First-principles data

## Fe4CoIr5 (Pmmm)
DFT-r2SCAN results
shear modulus: 113 GPa
Young's modulus: 294 GPa
Poisson ratio: 0.31
density: 15.6 g/cm³
hydrostatic bulk modulus: 252 GPa
universal anisotropy index: 1.7

## Na4Cd3PuO8 (R-3m)
DFT-r2SCAN results
electron mass (in the ab plane): 6.3 m_e
electron mass (along c): 22 m_e